[DFT (LDA)] polar Pca2₁ phase of HfO2 with 9.38 cat.% Ce, fully relaxed, one Hf29Ce3O64 special quasirandom structure (SQS), single-domain, x_1 along the long axis and x_3 along P, with P referenced to fluorite (remark: not checked against measurements): piezoelectric stress constant e33 = -1.60 C m⁻², piezoelectric stress constant e31 = -1.15 C m⁻², piezoelectric stress constant e32 = -1.27 C m⁻², piezoelectric stress constant e15 = -0.09 C m⁻², piezoelectric stress constant e24 = 0.73 C m⁻²
[rev-vdW-DF2] Pt_6 on Si(111):CH3, one CH3 per outermost Si atom, best structure from the search, no reaction with the substrate (remark: the same calculation in r2SCAN+rVV10 missed its lab check; a larger cell may hold a lower, longer shape; rests on an intact structure that is metastable against reacting with the surface; the program warned about an electronic state): cluster binding energy per atom with respect to atoms in vacuum (> 0 if bound) = 3.52 eV
[r2SCAN with semicore states] amorphous In-Ga-Zn-O (In:Ga:Zn = 1:3:2), O atom (bonded to 2 Ga and 1 Zn at 1.85 to 2.03 Å), undefected host, quenched structure no. 7 (remark: such values missed their lab check; a learned potential made the glass; the sign means little, as η is near 1): ¹⁷O quadrupolar coupling constant C_Q = 5.00 MHz
[rev-vdW-DF2] reaction RuCp2(g) + 5 N2H4(g) → Ru(s) + 10 HCN(g) + 10 H2(g) (remark: this method missed its lab check, putting depositions too far uphill): ΔE_elec of reaction = 10.66 eV, ΔG at 200 °C with each gas at 1 bar = -1.78 eV, ΔG at 300 °C with each gas at 1 bar = -3.78 eV, ΔG at 400 °C with each gas at 1 bar = -5.82 eV
[harmonic transition-state theory on RPBE//rev-vdW-DF2] reaction SiHI3* → SiHI2* + I* on Si-terminated ZrSi2(021) (axes c < a < b) (remark: no saddle, as the path falls straight to the products): log10 of the reverse rate coefficient in s⁻¹ per surface site at 300 °C, for unit coverages of the reacting species = -3.5, log10 of the fraction of gas-phase collisions with the surface that lead to reaction at 300 °C = -10.3
[ωB97M-V//PBE0-D3(BJ)] gas-phase reaction PH2(NEt2) → PH3 + EtN=CHMe (remark: not checked against measurements): enthalpy change of the reaction at 298 K = 56.6 kJ mol⁻¹, Gibbs free energy change of the reaction at 298 K and 1 bar = 8 kJ mol⁻¹, Gibbs free energy change of the reaction at 500 K and 1 bar = -26 kJ mol⁻¹, Gibbs free energy change of the reaction at 700 K and 1 bar = -60 kJ mol⁻¹
[B2GP-PLYP-D3(BJ)//ωB97X-D3(BJ)] dissociative (e,2e) reaction of gas-phase NbH3 leading to neutral NbH2 and the H⁺ ion (remark: not checked against measurements; a structure keeps a stray imaginary mode): thermodynamic threshold energy at 0 K = 16.24 eV
[a collision-limit estimate on ωB97M(2)//PBE0-D3(BJ)] gas-phase reaction In(vinyl)3 → In(vinyl)2 + vinyl (remark: not checked against measurements): upper-bound log10 k(p→∞) at 200 °C, with k in s⁻¹ = -14.4, upper-bound log10 k(p→∞) at 300 °C, with k in s⁻¹ = -8.4, upper-bound log10 k(p→∞) at 400 °C, with k in s⁻¹ = -4.2
[HSE06 on r2SCAN geometries] amorphous In-Ga-Zn oxide (In:Ga:Zn = 2:1:2), Zn atom (neighbours O at 1.93, 1.97 and 2.01 Å; H at 1.62 Å; nearest metal Zn at 3.00 Å; 1.62 Å from the defect) at interstitial H (charge -1; as H on metal; nearest metals Zn at 1.6 Å, In at 2.1 Å, Zn at 2.5 Å, Ga at 2.5 Å and Zn at 3.2 Å) (remark: such values missed their lab check; a learned potential made the glass; usually not the lowest form at this charge; includes a lasting rearrangement of the glass): electric quadrupole interaction constant C_Q(⁶⁷Zn) = 20.0 MHz, η_Q = 0.68
[rev-vdW-DF2] silicon atom replacing indium in a free-standing InSe monolayer: stable charge state at midgap Fermi level = 1 e
[r2SCAN on HSE06 geometries] α-quartz SiO2 (P3221), B on Si's site next to a vacancy of O, charge 0, spin 1/2, about C1 symmetry, nucleus: O with 2 Si at 1.61 to 1.62 Å, 1.62 Å from the atom with the most spin, the lower in isotropic coupling's size of 2 such (remark: in a test radical the isotropic part was over 25% off the all-electron value): a_iso(¹⁷O) = -95.3 MHz, electron–nuclear dipolar coupling constant T for ¹⁷O (A∥ = A_iso + 2T) = -7.52 MHz
[r2SCAN-D4//PBE0-D3(BJ)] the gas-phase reaction CoH(PF3)4 → Co(PF3)4 + H (remark: not checked against measurements): molar reaction enthalpy at 298 K = 301.0 kJ mol⁻¹